Simulation summary

| Crystal | Space group | System | Theory | Substitutional energy [eV] |
|---|---|---|---|---|
| Pd7Cu4Ga | P-3m1 | Ag substituting for Pd (next to 6 Cu and 8 Pd), 1 in 21 | PBEsol | 0.01 |
| Au4InSn2 | Pbam | Hg substituting for In, 1 in 4 | PBEsol | 0.48 |